DFT results

Crystal, Symmetry, Case, Method, Result
hexagonal Pd6LaAs4, "P-6m2, #187", -, r²SCAN, λ at the reflectance dip 500 nm; dip reflectance 39 %
tetragonal CoFeYGe2, "I-4m2, #119", -, r²SCAN, average Y Bader charge 1.69 e; average Fe Bader charge 0.23 e; average Co Bader charge -0.15 e; average Ge Bader charge -0.89 e
Mg4Ni2In3, C2/m, -, r²SCAN, plasma frequency 4.80 eV; root mean square (RMS) electron velocity on the Fermi surface 7.56 ×10⁵ m/s; ρ_0 × λ 17.0 ×10⁻¹⁶ Ω m²; lowest free-carrier plasma energy 3.86 eV; maximum Drude plasma frequency 5.42 eV; ρ_0λ along the best axis 13.9 ×10⁻¹⁶ Ω m²
tetragonal ScCaSe2, "P4/nmm, #129", -, r²SCAN, interband imaginary permittivity ε″ at 3 eV 0.87; interband imaginary permittivity ε″ at 5 eV 7.7
orthorhombic InZn2PN4, "Pmn2_1, #31", -, r²SCAN with spin–orbit coupling, valence-band spin splitting 0.00 meV; CB spin splitting 0.00 meV
monoclinic FeCo3Ca6O12, "C2, #5", -, r²SCAN+U, Pugh ratio (K/G) 1.87; longitudinal wave velocity 7.44 km s⁻¹; transverse sound velocity 4.16 km s⁻¹; Debye velocity 4.63 km s⁻¹; characteristic Debye temperature Θ 616 K; theoretical minimum κ_L 1.8 W/m·K
trigonal BiAu2Ca3, "P-3m1, #164", -, r²SCAN, average Ca Bader charge 1.39 e; average Au Bader charge -1.29 e; average Bi Bader charge -1.61 e
TmCuPb, P63mc, -, r²SCAN, ⟨ε_2^inter⟩ (800–2500 nm) 12
monoclinic (C3H5ON2)(NO3), "Cc, #9", -, r²SCAN+rVV10, C11 22.3 GPa; C12 14.7 GPa; C13 9.2 GPa; C22 31.8 GPa; C23 11.9 GPa; C33 88.3 GPa
trigonal Ce2O2Se, "P-3m1, #164", -, r²SCAN, average volume per atom 20.0 Å^3/atom
monoclinic FeSc3Ge3, "C2/m, #12", -, r²SCAN, distance between the nearest iron and germanium atoms 2.34 Å; smallest germanium–germanium separation d_min 2.60 Å; distance between the nearest scandium and germanium atoms 2.75 Å
triclinic C26H24CdF2N8O10, "P-1, #2", -, r²SCAN+rVV10, formation enthalpy -0.43 eV per atom
orthorhombic CrGaAg2F8, "Cmmm, #65", -, r²SCAN+U, distance between the nearest gallium and fluorine atoms 1.82 Å; distance between the nearest chromium and fluorine atoms 1.87 Å; distance between the nearest silver and fluorine atoms 2.38 Å
monoclinic In2Rh2Y, "P2_1/m, #11", -, r²SCAN, average Bader volume per Y atom 15.7 Å³; average Bader volume per Rh atom 22.7 Å³; average Bader volume per In atom 20.7 Å³
BaLa5Se6, C2/m, -, r²SCAN+rVV10, centroid of the occupied Se 4p PDOS (E_F = 0) -4.33 eV
hexagonal Pb3AgLa5, "P6_3/mcm, #193", -, r²SCAN, plasma frequency 1.81 eV; root mean square (RMS) electron velocity on the Fermi surface 2.94 ×10⁵ m/s; ρ_0 × λ 47.7 ×10⁻¹⁶ Ω m²; lowest free-carrier plasma energy 1.22 eV; maximum Drude plasma frequency 2.62 eV; ρ_0λ along the best axis 23.1 ×10⁻¹⁶ Ω m²
Pt3Ag2, R-3m, -, r²SCAN, smallest silver–silver separation d_min 2.77 Å; smallest platinum–platinum separation d_min 2.77 Å
cubic CeKCs2F6, "Fm-3m, #225", -, r²SCAN+U, average Cs Bader charge 0.92 e; average K Bader charge 0.88 e; average Ce Bader charge 2.27 e; average F Bader charge -0.83 e
Cs4NaHf3H2F19, P21/m, -, r²SCAN shifted to the HSE06 gap, direct-transition absorption onset at α = 1 × 10⁴ cm⁻¹ 9.37 eV; computed E_onset − E_g 0.20 eV; direct-transition absorption onset at α = 10 × 10⁴ cm⁻¹ 9.61 eV; optical absorption coefficient for vertical transitions at a wavelength of 589 nm 0.00 per μm; photovoltaic efficiency limit of a 0.5 μm film from direct optical transitions 0.0 %
YGe, I41/amd, -, r²SCAN, ρλ along the worst axis 31.9 ×10⁻¹⁶ Ω m²; spin polarization of the current 13 %
hexagonal Mg5Y, "P-62m, #189", -, r²SCAN, EFG V_zz (Y) 0.42 ×10²¹ V/m²; EFG asymmetry parameter η at the Y site 0.00
KSnBr3, Cmcm, -, r²SCAN+rVV10, average K Bader charge 0.85 e; average Sn Bader charge 1.20 e; average Br Bader charge -0.68 e
orthorhombic VFeK2S4, "Fddd, #70", -, r²SCAN+rVV10, m*_DOS (electrons) 6.3 mₑ; N_C (300 K) 3.9e+20 cm⁻³; CB1–CB2 separation within the CBM spin channel 0.00 eV; m_h 12 mₑ; density-of-states mass m_d* for holes 16 mₑ; valence band effective density of states N_v at 300 K 1.6e+21 cm⁻³
Y2ReO5, I4/m, -, r²SCAN, m*_DOS (electrons) 3.4 mₑ; N_C (300 K) 1.6e+20 cm⁻³; energy offset of the second conduction band from the first 0.01 eV; m_h 3.4 mₑ; density-of-states mass m_d* for holes 15 mₑ; valence band effective density of states N_v at 300 K 1.4e+21 cm⁻³
LaPd2Zn5, Immm, -, r²SCAN, La 5d PDOS at E_F (states/eV/La atom) 0.93; La 4f PDOS at E_F (states/eV/La atom) 0.11; Pd 4d PDOS at E_F (states/eV/Pd atom) 0.15; Zn 3d PDOS at E_F (states/eV/Zn atom) 0.007
LaAl5, Cmmm, -, r²SCAN, smallest aluminum–aluminum separation d_min 2.71 Å; distance between the nearest lanthanum and aluminum atoms 3.11 Å
hexagonal Pb3NiHo5, "P6_3/mcm, #193", -, r²SCAN, distance between the nearest holmium and nickel atoms 2.71 Å; distance between the nearest holmium and lead atoms 3.15 Å
tetragonal Al4GaIr3La2, "P-4m2, #115", -, r²SCAN, magnitude of the Ga quadrupole coupling constant 22.1 MHz; highest ν_NQR(Ga) 11.0 MHz
cubic GaIrRhMn, "F-43m, #216", Mössbauer hyperfine parameters of 193Ir, r²SCAN, "δ_IS (Ir, rel. to Ir metal) -0.57 mm/s"
ScIr3B3, P63/m, -, r²SCAN, λ at the reflectance dip 630 nm; dip reflectance 46 %
tetragonal Pt4Ni3W, "I4/mmm, #139", -, r²SCAN, max. atomic-sphere spin moment m_s 0.82 μB
monoclinic AgPd3Mn, "P2_1/m, #11", -, r²SCAN, EFG V_zz (Mn) 0.75 ×10²¹ V/m²; EFG asymmetry parameter η at the Mn site 0.36; magnitude of the Mn quadrupole coupling constant 5.98 MHz; highest ν_NQR(Mn) 1.75 MHz; EFG V_zz (Ag) 2.08 ×10²¹ V/m²; EFG asymmetry parameter η at the Ag site 0.20